Calculated properties

With r2SCAN, we obtain for TaV5C3 (space group C2/m) a states at the Fermi level per eV per atom of its element (Ta 5d) of 0.45, a states at the Fermi level per eV per atom of its element (V 3d) of 1.00 and a states at the Fermi level per eV per atom of its element (C 2p) of 0.062.
Calculations on Ba3P (space group R-3m) with r²SCAN+rVV10 yield a states at the Fermi level per eV per atom of its element (Ba 5d) of 0.16 and a states at the Fermi level per eV per atom of its element (P 3p) of 0.017.
Calculations on IrAuZn2 (space group I4/mmm) with r2SCAN yield a states at the Fermi level per eV per atom of its element (Ir 5d) of 0.43, a states at the Fermi level per eV per atom of its element (Au 5d) of 0.067 and a states at the Fermi level per eV per atom of its element (Zn 3d) of 0.009.
With r²SCAN+rVV10, we obtain for Ba4GeBr3 (space group P2/c) a states at the Fermi level per eV per atom of its element (Ba 5d) of 0.59, a states at the Fermi level per eV per atom of its element (Ge 4s) of 0.005, a states at the Fermi level per eV per atom of its element (Ge 4p) of 0.13 and a states at the Fermi level per eV per atom of its element (Br 4p) of 0.026.
With r2SCAN, we obtain for Sr2AuGe (space group P4/mmm) a states at the Fermi level per eV per atom of its element (Sr 4d) of 0.31, a states at the Fermi level per eV per atom of its element (Au 5d) of 0.045, a states at the Fermi level per eV per atom of its element (Ge 4s) of 0.033 and a states at the Fermi level per eV per atom of its element (Ge 4p) of 0.90.
Calculations on CrHfSe4 (space group P2/m) with r²SCAN+rVV10 yield a states at the Fermi level per eV per atom of its element (Cr 3d) of 0.45, a states at the Fermi level per eV per atom of its element (Hf 5d) of 0.11 and a states at the Fermi level per eV per atom of its element (Se 4p) of 0.47.
With r2SCAN, we obtain for Y5RuZn4 (space group P4/mmm) a states at the Fermi level per eV per atom of its element (Y 4d) of 1.02, a states at the Fermi level per eV per atom of its element (Ru 4d) of 0.39 and a states at the Fermi level per eV per atom of its element (Zn 3d) of 0.019.
With r2SCAN, we obtain for Y2Pd4Ga3 (space group Cmce) a states at the Fermi level per eV per atom of its element (Y 4d) of 0.75, a states at the Fermi level per eV per atom of its element (Pd 4d) of 0.24, a states at the Fermi level per eV per atom of its element (Ga 4s) of 0.055 and a states at the Fermi level per eV per atom of its element (Ga 4p) of 0.44.
With r2SCAN, we obtain for FeNi3 (space group I4/mmm) a states at the Fermi level per eV per atom of its element (Fe 3d) of 0.33 and a states at the Fermi level per eV per atom of its element (Ni 3d) of 1.07.
Calculations on Ca4Bi2N (space group I4/mmm) with r²SCAN+rVV10 yield a states at the Fermi level per eV per atom of its element (Ca 3d) of 0.16, a states at the Fermi level per eV per atom of its element (Bi 6s) of 0.004, a states at the Fermi level per eV per atom of its element (Bi 6p) of 0.85 and a states at the Fermi level per eV per atom of its element (N 2p) of 0.44.
Calculations on Zr2CoGe2 (space group C2/m) with r2SCAN yield a states at the Fermi level per eV per atom of its element (Zr 4d) of 0.51, a states at the Fermi level per eV per atom of its element (Co 3d) of 0.51, a states at the Fermi level per eV per atom of its element (Ge 4s) of 0.006 and a states at the Fermi level per eV per atom of its element (Ge 4p) of 0.092.
Calculations on Pd5GaAs (space group P4/mmm) with r2SCAN yield a states at the Fermi level per eV per atom of its element (Pd 4d) of 0.086, a states at the Fermi level per eV per atom of its element (Ga 4s) of 0.036, a states at the Fermi level per eV per atom of its element (Ga 4p) of 0.12, a states at the Fermi level per eV per atom of its element (As 4s) of 0.013 and a states at the Fermi level per eV per atom of its element (As 4p) of 0.18.
With r2SCAN, we obtain for La5Rh4 (space group Pnma) a states at the Fermi level per eV per atom of its element (La 5d) of 0.62, a states at the Fermi level per eV per atom of its element (La 4f) of 0.062 and a states at the Fermi level per eV per atom of its element (Rh 4d) of 0.21.
Calculations on Mn3Pd12Au (space group P4/mmm) with r2SCAN yield a states at the Fermi level per eV per atom of its element (Mn 3d) of 0.19, a states at the Fermi level per eV per atom of its element (Pd 4d) of 0.92 and a states at the Fermi level per eV per atom of its element (Au 5d) of 0.18.
With r2SCAN, we obtain for Ir2PdAl3 (space group P4/mmm) a states at the Fermi level per eV per atom of its element (Ir 5d) of 0.14, a states at the Fermi level per eV per atom of its element (Pd 4d) of 0.16 and a states at the Fermi level per eV per atom of its element (Al 3p) of 0.13.
With r2SCAN, we obtain for SrAgGa3 (space group I-4m2) a states at the Fermi level per eV per atom of its element (Sr 4d) of 0.33, a states at the Fermi level per eV per atom of its element (Ag 4d) of 0.061, a states at the Fermi level per eV per atom of its element (Ga 4s) of 0.033 and a states at the Fermi level per eV per atom of its element (Ga 4p) of 0.30.
With r2SCAN, we obtain for Pd7SnP2Te2 (space group I4/mmm) a states at the Fermi level per eV per atom of its element (Pd 4d) of 0.21, a states at the Fermi level per eV per atom of its element (Sn 5s) of 0.012, a states at the Fermi level per eV per atom of its element (Sn 5p) of 0.38, a states at the Fermi level per eV per atom of its element (P 3p) of 0.33, a states at the Fermi level per eV per atom of its element (Te 5s) of 0.015 and a states at the Fermi level per eV per atom of its element (Te 5p) of 0.44.
With r2SCAN, we obtain for MgPt2Ag (space group I4/mmm) a states at the Fermi level per eV per atom of its element (Pt 5d) of 0.31 and a states at the Fermi level per eV per atom of its element (Ag 4d) of 0.069.
With r²SCAN+rVV10, we obtain for Ca2SnSb4 (space group P-4m2) a states at the Fermi level per eV per atom of its element (Ca 3d) of 0.27, a states at the Fermi level per eV per atom of its element (Sn 5s) of 0.20, a states at the Fermi level per eV per atom of its element (Sn 5p) of 0.048, a states at the Fermi level per eV per atom of its element (Sb 5s) of 0.013 and a states at the Fermi level per eV per atom of its element (Sb 5p) of 0.31.
With r2SCAN, we obtain for Ba2In2Ge (space group C2/m) a states at the Fermi level per eV per atom of its element (Ba 5d) of 0.46, a states at the Fermi level per eV per atom of its element (In 5s) of 0.025, a states at the Fermi level per eV per atom of its element (In 5p) of 0.41, a states at the Fermi level per eV per atom of its element (Ge 4s) of 0.021 and a states at the Fermi level per eV per atom of its element (Ge 4p) of 0.16.
With r2SCAN, we obtain for Rb3Tl2O4 (space group C2/c) a states at the Fermi level per eV per atom of its element (Tl 6s) of 0.23, a states at the Fermi level per eV per atom of its element (Tl 6p) of 0.044 and a states at the Fermi level per eV per atom of its element (O 2p) of 0.21.
Calculations on Ho6MnBi2 (space group P-62m) with r²SCAN+rVV10 yield a states at the Fermi level per eV per atom of its element (Ho 5d) of 0.43, a states at the Fermi level per eV per atom of its element (Mn 3d) of 0.11, a states at the Fermi level per eV per atom of its element (Bi 6s) of 0.004 and a states at the Fermi level per eV per atom of its element (Bi 6p) of 0.050.
With r2SCAN, we obtain for Sr2Ag4In3Al (space group P-4m2) a states at the Fermi level per eV per atom of its element (Sr 4d) of 0.63, a states at the Fermi level per eV per atom of its element (Ag 4d) of 0.068, a states at the Fermi level per eV per atom of its element (In 5s) of 0.054, a states at the Fermi level per eV per atom of its element (In 5p) of 0.83 and a states at the Fermi level per eV per atom of its element (Al 3p) of 0.57.
Calculations on ScZrRuGa (space group P4mm) with r2SCAN yield a states at the Fermi level per eV per atom of its element (Sc 3d) of 0.20, a states at the Fermi level per eV per atom of its element (Zr 4d) of 0.43, a states at the Fermi level per eV per atom of its element (Ru 4d) of 0.34, a states at the Fermi level per eV per atom of its element (Ga 4s) of 0.065 and a states at the Fermi level per eV per atom of its element (Ga 4p) of 0.15.